Calculated properties

When Ba2InO2N in Cmc21 (compare: mixture) is calculated with DFT (LDA), the calculated band gap in LDA is 1.85 eV.

We ran DFT (LDA) on SiB₆O₁₁ in C2 (compare: mixture) and found that its calculated band gap in LDA is 6.36 eV.

When InHf2NbO8 in P1 (compare: mixture) is calculated with DFT (LDA), the calculated band gap in LDA is 2.79 eV.

When Hf₅Si₃ in P6₃/mcm (compare: mixture) is calculated with DFT (LDA), the calculated band gap in LDA is 0.00 eV.

Experiment gives Mg (phase not stated) a band gap of 0 eV (a metal, no gap). When magnesium (Mg) in I4/mmm (compare: elements) is calculated with DFT (LDA), the calculated band gap in LDA is 0.00 eV.

We ran DFT (LDA) on lithium tetrahydroberyllate (Li₂BeH₄) in R3̄ (compare: structure) and found that its calculated band gap in LDA is 4.16 eV.

When β-MgPd₃ in Pm3̄m (compare: elements) is calculated with DFT (LDA), the calculated band gap in LDA is 0.00 eV.

When Mg₂Cu₂ZnSi in Cmcm (compare: mixture) is calculated with DFT (LDA), the calculated band gap in LDA is 0.00 eV.

When Sr₃CaHfO₆ in R3̄c (compare: mixture) is calculated with DFT (LDA), the calculated band gap in LDA is 3.82 eV.

We ran DFT (LDA) on CsAl2F7 in Cmcm (compare: mixture) and found that its calculated band gap in LDA is 6.69 eV.

We ran DFT (LDA) on Pt₂SnSi in Pmmn (compare: mixture) and found that its calculated band gap in LDA is 0.00 eV.

When Pd₃PbBiS₂ in R3̄m (compare: mixture) is calculated with DFT (LDA), the calculated band gap in LDA is 0.00 eV.

We ran DFT (LDA) on BaSrTh₂O₆ in P2₁/m (compare: mixture) and found that its calculated band gap in LDA is 3.95 eV.

We ran DFT (LDA) on NbBe₃ in R3̄m (compare: elements) and found that its calculated band gap in LDA is 0.00 eV.

We ran DFT (LDA) on ZrCuZn in Imma (compare: structure) and found that its calculated band gap in LDA is 0.00 eV.

When LaNi₂SbO₆ in P6₃/m (compare: mixture) is calculated with DFT (LDA), the calculated band gap in LDA is 1.23 eV.